Calculated properties

formula, symmetry, system, method, remark, top optical phonon [cm-1]
Al3Ru2, "P-3m1, trigonal", cell parameters taken from Al3Ni2, PBEsol, without LO-TO splitting, 458
MnCo2Sn, Fm-3m, "+3% biaxial strain in the (001) plane, other dimensions held", HSE06, doubtful; without LO-TO splitting, 205